Simulation summary

Crystal, Symmetry, Functional, Remark, Formation enthalpy [eV/atom]
tetragonal intermetallic IrRh3, P4/mmm, r2SCAN meta-GGA, -, -0.01
cubic Sn4BN3, Pm-3m, r2SCAN meta-GGA, -, 0.57
Zn7S4Se3, R3m, DFT (PBEsol), -, -0.75
tetragonal dysprosium ruthenium phosphide DyRu2P2, I4/mmm, DFT (PBEsol), -, -1.13
rhombohedral RbHg4P2Bi, R-3m, r2SCAN+SOC, doubtful: it includes the strain energy of another functional's geometry, -0.09
orthorhombic ScBiAs2O8, Pnc2, SevenNet-0 (machine-learned potential), -, -1.74
cubic intermetallic LiYPdSn, F-43m, MS2, -, -0.87
tetragonal intermetallic Ti3RuAl2, P4/mmm, HSE06 hybrid DFT, -, -0.50
monoclinic molybdenum tin lead oxide Mo2SnPbO8, P21, DFT (PBEsol), -, -1.81
tetragonal zirconium palladium aluminum antimonide Zr2Pd2AlSb, I-42d, r2SCAN+rVV10, -, -0.84
tetragonal RaNaSF, P4/nmm, HSE06 hybrid DFT, -, -2.43
trigonal SrPbCu2O2Te2, P3m1, r2SCAN+rVV10, -, -1.02
orthorhombic intermetallic ScPdCu, Cmcm, DFT-LDA, doubtful: it includes the strain energy of another functional's geometry, -0.58
orthorhombic SrCaAg2Cu2Si4, C222, DFT-LDA, doubtful: it includes the strain energy of another functional's geometry, -0.36
trigonal BaZnPH, P3m1, DFT-LDA, doubtful: it includes the strain energy of another functional's geometry, -0.77
kesterite Ag2ZnSiS4, -, SevenNet-0 (machine-learned potential), -, -0.49
monoclinic lead tin sulfide Pb3SnS4, C2/m, HSE06 hybrid DFT, -, -0.51
rhombohedral Hf3PtS7Te, R3m, DFT (PBEsol), -, -1.13
rhombohedral LiFe2IO6, R3, DFT (PBEsol), -, -1.10
BAl2P2As, I-4m2, PBEsol+D3(BJ), -, -0.18
LiMgTeI, R3m, DFT (PBEsol), -, -1.06
Li2Zn2PSb, R3m, HSE06 hybrid DFT, -, -0.51
CaZn3Bi2N6, P1, PET-OMAD-S (machine-learned potential), -, 0.17
cubic intermetallic SrLaCuIn, F-43m, HSE06 hybrid DFT, doubtful: it includes the strain energy of another functional's geometry, -0.27
monoclinic Sn3S5Se, Cm, PET-MAD-S 1.6+D3(BJ) (machine-learned potential), -, -0.57
orthorhombic intermetallic Zr2Co2Sn, Cmmm, MACE-MPA-0 (machine-learned potential), -, -0.42
monoclinic Sr4SbAs3H4, Cm, HSE06 hybrid DFT, -, -0.76
MgAg2SiSe4, I-42m, PET-OMAD-S (machine-learned potential), -, -0.47
orthorhombic intermetallic Rh2AuZn3, Cmmm, RPA@r2SCAN, -, -0.43
tetragonal hafnium ruthenium silicide HfRu2Si2, I4/mmm, DFT (PBEsol), -, -0.76
tetragonal tantalum molybdenum nitride TaMoN, P4/nmm, HSE06 hybrid DFT, -, -0.86
HfSnGe2O8, Cm, r2SCAN meta-GGA, -, -2.22